DFT results

the reaction Ru(EtCp)(dmpd)* → Ru(cyclo[C(CHCH3)CHCHCHCH])(dmpd)* + H* on Ru(0001) precovered with 0.6 (EtCp) per nm² (1.59 nm² cell, dmpd: 2,4-dimethylpentadienyl) was studied in harmonic transition-state theory on rev-vdW-DF2 (remark: this method missed its lab check on clean surfaces' barriers; any barrier to entering the layer is left out; may be too fast, as any rise to the separated fragments isn't counted), where its log10 of the reactive sticking coefficient at 300 °C, neglecting site blocking by the layer equals 0.0.
Within harmonic transition-state theory on RPBE//rev-vdW-DF2, the reaction CH3CH2OH* → CH3CH2O* + H* on Mo(110) precovered with 10.7 F per nm² (1.12 nm² cell) (remark: the layer has a lower arrangement that the search missed; the barrier may be too high, as the path starts above the reactants' lowest state; any barrier to entering the layer is left out) is found to have a log10 of the reactive sticking coefficient at 300 °C, neglecting site blocking by the layer of -7.5.
Within harmonic transition-state theory on RPBE//rev-vdW-DF2, the reaction AlH3(N(CH3)3)* → AlH3* + N(CH3)3* on Al-terminated θ-CuAl2(001) precovered with 8.2 Cl per nm² (1.46 nm² cell) (remark: the surface itself rearranges; any barrier to entering the layer is left out; no saddle, and the path may rise further; may be too fast, as any rise to the separated fragments isn't counted) is found to have a log10 of the reactive sticking coefficient at 300 °C, neglecting site blocking by the layer of -6.4.
the dissociation step *(CH₃)₂NNH₂ → *N(CH₃)₂ + *NH₂ on F/Ir(111) with 9.7 F atoms per nm² already on the surface (A = 1.03 nm²) was studied in harmonic transition-state theory on r2SCAN+rVV10//rev-vdW-DF2 (remark: the same calculation in rev-vdW-DF2 missed its lab check on clean surfaces' barriers; the barrier may be too low, as DFT didn't follow the whole path; any barrier to entering the layer is left out), where its log10 of the reactive sticking coefficient at 300 °C, neglecting site blocking by the layer equals 0.0.
Within harmonic transition-state theory on r2SCAN+rVV10//rev-vdW-DF2, Si₃H₈* dissociation to SiH₃SiH₂* + SiH₃* on CoSi₂(111)-Si (remark: the same calculation in rev-vdW-DF2 missed its lab check on barriers) is found to have a base-10 logarithm of the reactive sticking coefficient at 300 °C of -6.9.
Within harmonic transition-state theory on rev-vdW-DF2, the reaction Rh(acac)(cod)* → Rh(CH3C(O)CHC(CH2)O)(cod)* + H* on Rh(111) precovered with 3.8 NH per nm² (1.57 nm² cell, acac: acetylacetonate, cod: 1,5-cyclooctadiene) (remark: this method missed its lab check on clean surfaces' barriers; the barrier may be too high, as the path starts above the reactants' lowest state; any barrier to entering the layer is left out; may be too fast, as any rise to the separated fragments isn't counted) is found to have a log10 of the reactive sticking coefficient at 300 °C, neglecting site blocking by the layer of 0.0.
Within harmonic transition-state theory on optB88-vdW//rev-vdW-DF2, O loss from MoO₂Cl₂* to give MoOCl₂* and O* on the Si-terminated (112) facet of tetragonal-phase MoSi₂ already carrying 8.1 Cl adatoms per nm² (A = 1.24 nm²) (remark: the same calculation in rev-vdW-DF2 missed its lab check on clean surfaces' barriers; the layer has a lower arrangement that the search missed; the surface itself rearranges; the layer rearranges into a higher form than its reference, and a lower one may exist; may include a further rebuilding of the surface; may be too fast, as any rise to the separated fragments isn't counted) is found to have a log10 of the reactive sticking coefficient at 300 °C, neglecting site blocking by the layer of -0.6.
Within harmonic transition-state theory on optB88-vdW//rev-vdW-DF2, the decomposition of adsorbed SiH₄ to adsorbed SiH₃ and adsorbed H on silicon-terminated C54 TiSi₂(111) with 8.8 preadsorbed bromine atoms per square nanometer (A = 1.36 nm²) (remark: the same calculation in rev-vdW-DF2 missed its lab check on clean surfaces' barriers; the layer has a lower arrangement that the search missed; the barrier may be too high, as the path starts above the reactants' lowest state; the surface itself rearranges; counts from the reactant's rearranged layer; the top may be too high, as its layer is in a higher form than the reactant's; the search may have missed a lower arrangement of the layer; may include a further rebuilding of the surface; the layer is metastable) is found to have a log10 of the reactive sticking coefficient at 300 °C, neglecting site blocking by the layer of -13.2.
the bond-breaking step that turns adsorbed AlH₂I into adsorbed AlHI plus hydrogen adatom on Al/Ir-terminated IrAl(110) was studied in harmonic transition-state theory on RPBE//rev-vdW-DF2, where its base-10 logarithm of the reactive sticking coefficient at 300 °C equals 0.0.
Within harmonic transition-state theory on rev-vdW-DF2, the reaction Al(C2H5)3* → Al(C2H5)2* + C2H5* on Al/Ni-terminated NiAl(110) precovered with 5.3 C2H5 per nm² (A = 0.94 nm²) (remark: this method missed its lab check on clean surfaces' barriers; counts from the reactant's rearranged layer; the top may be too high, as its layer is in a higher form than the reactant's; may be too fast, as any rise to the separated fragments isn't counted) is found to have a log10 of the reactive sticking coefficient at 300 °C, neglecting site blocking by the layer of -19.1.
the reaction NbH3Cp2* → NbH2Cp2* + H* on Si-terminated NbSi2(10-12) precovered with 4.9 I per nm² (A = 2.05 nm²) was studied in harmonic transition-state theory on r2SCAN+rVV10//rev-vdW-DF2 (remark: the same calculation in rev-vdW-DF2 missed its lab check on clean surfaces' barriers; the barrier may be far too high, as the path may not begin at the reactant's lowest pose; the layer rearranges into a higher form than its reference, and a lower one may exist; may be too fast, as any rise to the separated fragments isn't counted), where its log10 of the reactive sticking coefficient at 300 °C, neglecting site blocking by the layer equals -14.4.
the elementary step Al(C₂H₅)₃* → Al(C₂H₅)₂* + C₂H₅* over the Al/Sc termination of Al₃Sc(111) after deposition of 16.4 Al atoms per nm² (A = 1.16 nm²) was studied in harmonic transition-state theory on optB88-vdW//rev-vdW-DF2 (remark: the same calculation in rev-vdW-DF2 missed its lab check on clean surfaces' barriers; may be too fast, as any rise to the separated fragments isn't counted), where its base-10 logarithm of the reactive sticking coefficient at 300 °C equals 0.0.